Simulation summary

Crystal & Space group & Case & Method & Remark & Result \\
\hline
Sr₅Ga₆O₁₄ & No. 14 & point defect N_O, atomic position 4e: 0.34, 0.24, 0.64 & r2SCAN with HSE06 band edges & - & number of unpaired electrons in the +3 charge state 0.00; number of unpaired electrons in the +2 charge state 1; number of unpaired electrons in the +1 charge state 0.00; number of unpaired electrons in the 0 charge state 1; number of unpaired electrons in the -1 charge state 0.00 \\
lithium ditungstate & No. 2 & point defect V_Li, atomic position 2i: 0.31, 0.24, 0.4 & r2SCAN with HSE06 band edges & - & number of unpaired electrons in the +1 charge state 0.00; number of unpaired electrons in the 0 charge state 1; number of unpaired electrons in the -1 charge state 0.00 \\
BaCaMgAsP & No. 36 & point defect V_Mg & r2SCAN+rVV10 with HSE06 band edges & further charges may be stable & number of unpaired electrons in the +4 charge state 0.00; number of unpaired electrons in the +3 charge state 1; number of unpaired electrons in the -2 charge state 0.00 \\
alpha-hafnium tungstate & - & point defect Nb_W, site at 0.85 0.85 0.85, multiplicity 4, Wyckoff letter a & r2SCAN with HSE06 band edges & further charges may be stable & number of unpaired electrons in the 0 charge state 1; number of unpaired electrons in the -1 charge state 0.00 \\
Ag₂InGaO₄ & No. 164 & point defect Ag_In & r2SCAN with HSE06 band edges & - & number of unpaired electrons in the +2 charge state 0.00; number of unpaired electrons in the +1 charge state 1; number of unpaired electrons in the 0 charge state 2; number of unpaired electrons in the -1 charge state 1 \\
Tl₂SiS₃ & No. 2 & point defect Siᵢ & r2SCAN+rVV10 with HSE06 band edges & further charges may be stable & number of unpaired electrons in the +4 charge state 0.00; number of unpaired electrons in the +3 charge state 1; number of unpaired electrons in the +2 charge state 0.00; number of unpaired electrons in the +1 charge state 1; number of unpaired electrons in the 0 charge state 0.00 \\
BeCdSn₂As₄ & No. 82 & point defect Ni_Sn, 2d position, fractional coordinates 0, 0.5, 0.75 & r2SCAN+rVV10 with HSE06 band edges & - & number of unpaired electrons in the 0 charge state 0.00; number of unpaired electrons in the -2 charge state 2 \\
strontium yttrium oxide & No. 227 & point defect La_Sr & r2SCAN with HSE06 band edges & further charges may be stable & number of unpaired electrons in the +1 charge state 0.00; number of unpaired electrons in the 0 charge state 1 \\
Pb3ZrTi2O9 & Pmm2 & Ti vacancy & r2SCAN with HSE06 band edges & - & number of unpaired electrons in the +1 charge state 1; number of unpaired electrons in the 0 charge state 2; number of unpaired electrons in the -4 charge state 0.00 \\
NaBH4 & P42/nmc & H vacancy & r2SCAN with HSE06 band edges & - & number of unpaired electrons in the +1 charge state 0.00; number of unpaired electrons in the 0 charge state 1; number of unpaired electrons in the -1 charge state 0.00 \\
Ca₂ZrTiSi₂O₁₀ & No. 2 & point defect Li_Ca & r2SCAN with HSE06 band edges & further charges may be stable & number of unpaired electrons in the +2 charge state 1; number of unpaired electrons in the +1 charge state 0.00; number of unpaired electrons in the 0 charge state 1; number of unpaired electrons in the -1 charge state 0.00 \\
ScAl3N4 & Cm & O on N's site, site 2a at 0.56 0 0.25 & r2SCAN with HSE06 band edges & further charges may be stable & number of unpaired electrons in the +1 charge state 0.00; number of unpaired electrons in the 0 charge state 1 \\
Ag₂MgSnS₄ & No. 111 & point defect Al_Sn & r2SCAN with HSE06 band edges & - & number of unpaired electrons in the 0 charge state 1; number of unpaired electrons in the -1 charge state 0.00 \\
BeCN₂ & No. 119 & point defect Al_Be & r2SCAN with HSE06 band edges & - & number of unpaired electrons in the +1 charge state 0.00; number of unpaired electrons in the 0 charge state 1 \\
Mg₂BrCl₃ & No. 166 & point defect V_Cl & r2SCAN+rVV10 with HSE06 band edges & further charges may be stable & number of unpaired electrons in the +1 charge state 0.00; number of unpaired electrons in the 0 charge state 1; number of unpaired electrons in the -1 charge state 0.00 \\
AgZnInSe₃ & No. 8 & point defect V_Zn & r2SCAN+rVV10 with HSE06 band edges & further charges may be stable & number of unpaired electrons in the -1 charge state 1; number of unpaired electrons in the -2 charge state 0.00 \\
GaAl₃N₄ & No. 31 & point defect N_Al, site at 0 0.83 0.5, multiplicity 2, Wyckoff letter a & r2SCAN with HSE06 band edges & - & number of unpaired electrons in the +2 charge state 0.00; number of unpaired electrons in the +1 charge state 1; number of unpaired electrons in the 0 charge state 0.00; number of unpaired electrons in the -1 charge state 1; number of unpaired electrons in the -2 charge state 0.00; number of unpaired electrons in the -3 charge state 1 \\
Ge₇Si₉ & No. 6 & point defect V_Ge, site at 0.63 0 0.63, multiplicity 1, Wyckoff letter a & r2SCAN with HSE06 band edges & - & number of unpaired electrons in the 0 charge state 2 \\
orthorhombic indium vanadate & - & point defect Oᵢ & r2SCAN with HSE06 band edges & - & number of unpaired electrons in the +1 charge state 1; number of unpaired electrons in the 0 charge state 0.00; number of unpaired electrons in the -1 charge state 1; number of unpaired electrons in the -2 charge state 0.00 \\
Nb₃Sb₂Te₅ & No. 217 & point defect O_Te, 12d site (0.25, 0.5, 0) & r2SCAN with HSE06 band edges & - & number of unpaired electrons in the +1 charge state 1; number of unpaired electrons in the 0 charge state 0.00; number of unpaired electrons in the -1 charge state 1; number of unpaired electrons in the -2 charge state 0.00 \\
monoclinic indium tantalate & - & point defect Oᵢ & r2SCAN with HSE06 band edges & - & number of unpaired electrons in the +2 charge state 0.00; number of unpaired electrons in the +1 charge state 1; number of unpaired electrons in the 0 charge state 0.00; number of unpaired electrons in the -2 charge state 0.00 \\
boron nitride & No. 216 & point defect O_N & r2SCAN with HSE06 band edges & further charges may be stable & number of unpaired electrons in the +1 charge state 0.00; number of unpaired electrons in the 0 charge state 1 \\
Ba2YHO3 & P4/nmm & H vacancy & r2SCAN with HSE06 band edges & - & number of unpaired electrons in the +1 charge state 0.00; number of unpaired electrons in the 0 charge state 1; number of unpaired electrons in the -1 charge state 0.00 \\
CaBi₆V₄O₂₀ & No. 2 & point defect F_O, atomic position 2i: 0.25, 0.19, 0.76 & r2SCAN with HSE06 band edges & - & number of unpaired electrons in the +1 charge state 0.00; number of unpaired electrons in the 0 charge state 1 \\
La₃SbS₆ & No. 36 & point defect Te_Sb & r2SCAN+rVV10 with HSE06 band edges & - & number of unpaired electrons in the +1 charge state 0.00; number of unpaired electrons in the 0 charge state 1; number of unpaired electrons in the -1 charge state 0.00 \\
CdIn₄P₄Se & No. 160 & point defect V_Cd & r2SCAN+rVV10 with HSE06 band edges & further charges may be stable & number of unpaired electrons in the -1 charge state 1; number of unpaired electrons in the -2 charge state 0.00 \\
silver zinc phosphate & No. 14 & point defect Mn_Zn & r2SCAN with HSE06 band edges & further charges may be stable & number of unpaired electrons in the +1 charge state 4; number of unpaired electrons in the 0 charge state 5 \\
CdZnS₂ & No. 26 & point defect Li_Cd & r2SCAN with HSE06 band edges & - & number of unpaired electrons in the +1 charge state 0.00; number of unpaired electrons in the 0 charge state 1; number of unpaired electrons in the -1 charge state 0.00 \\
CuAlGeS4 & I-4 & Cu on Al's site & r2SCAN with HSE06 band edges & - & number of unpaired electrons in the 0 charge state 2; number of unpaired electrons in the -1 charge state 1; number of unpaired electrons in the -2 charge state 0.00 \\
Au₃NbTe₄ & No. 215 & point defect V_Au & r2SCAN+rVV10 with HSE06 band edges & - & number of unpaired electrons in the 0 charge state 1; number of unpaired electrons in the -1 charge state 0.00 \\
LiMg₄Os₂H₁₃ & No. 194 & point defect Osᵢ & r2SCAN with HSE06 band edges & - & number of unpaired electrons in the -4 charge state 0.00 \\
HfZr₃O₈ & No. 1 & point defect Cl_O, site at 0.34 0.36 0.4, multiplicity 1, Wyckoff letter a & r2SCAN with HSE06 band edges & - & number of unpaired electrons in the +1 charge state 0.00; number of unpaired electrons in the 0 charge state 1; number of unpaired electrons in the -1 charge state 0.00 \\